When trigonal SnHfS3Te [P3m1] is calculated with r2SCAN+D3(BJ) (remark: doubtful), the density of states within about 0.4 eV of the Fermi level is 0.219 states/eV per atom. We ran optB88-vdW on hexagonal In2MgP2 [P6_3/mmc] and found that its density of states within about 0.4 eV of the Fermi level is 0.094 states/eV per atom. When CsPdF6 [R-3m] is calculated with r²SCAN, the density of states within about 0.4 eV of the Fermi level is 0.972 states/eV per atom. We ran r²SCAN on neutral tin on the selenium site (next to 2 In and 2 Sn) in rhombohedral Sn3In3Se8 [R-3m] (28-atom cell) and found that its density of states within about 0.4 eV of the Fermi level is 0.171 states/eV per atom. We ran BEEF-vdW on an isolated sheet of PtCoSe4 and found that its density of states within about 0.4 eV of the Fermi level is 0.793 states/eV per atom. We ran rev-vdW-DF2 on the neutral aluminum self-interstitial in tetragonal AlRh4La2Ge3 [P-4m2] (30-atom cell) and found that its density of states within about 0.4 eV of the Fermi level is 0.532 states/eV per atom. We ran HSE06 on Ag substituting for Pt in Pt2Sn3 [P63/mmc] (8.33% Ag) and found that its density of states within about 0.4 eV of the Fermi level is 0.254 states/eV per atom. We ran PBEsol on hexagonal Bi2Pd3Hf3Sb [P-6] and found that its density of states within about 0.4 eV of the Fermi level is 0.613 states/eV per atom. When VWSn [I4/mmm] is calculated with optB86b-vdW, the density of states within about 0.4 eV of the Fermi level is 0.851 states/eV per atom. When monoclinic ordered Ta0.5Nb0.5As0.125P0.875 [Cm] is calculated with HISS, the density of states within about 0.4 eV of the Fermi level is 0.110 states/eV per atom. When YScGa [P4/nmm] is calculated with r2SCAN+SOC, the density of states within about 0.4 eV of the Fermi level is 1.071 states/eV per atom. When tetragonal In2Ni4Ir2C [P4/mmm] is calculated with r²SCAN (remark: doubtful: the average over energy may be far from the value at the Fermi level itself, and can even change the other way), the density of states within about 0.4 eV of the Fermi level is 0.478 states/eV per atom. When the neutral nickel self-interstitial in tetragonal Al8NiSc2 [P4/mmm] (44-atom cell) is calculated with PBEsol, the density of states within about 0.4 eV of the Fermi level is 0.351 states/eV per atom. We ran PBEsol on monoclinic AgNi2Mg6 [C2/m] and found that its density of states within about 0.4 eV of the Fermi level is 0.442 states/eV per atom. When full-Heusler GaMnCo2 is calculated with WC, the density of states within about 0.4 eV of the Fermi level is 0.681 states/eV per atom, the spin polarisation near the Fermi level is 61.93 % and the largest spin moment on one atom is 2.590 μB. In the lab, GaMnCo2 (Fm-3m) shows an ordered moment of 3 μB (L21, for Mn). When cubic Al2ScLa [Fm-3m] is calculated with r2SCAN+SOC, the density of states within about 0.4 eV of the Fermi level is 0.442 states/eV per atom.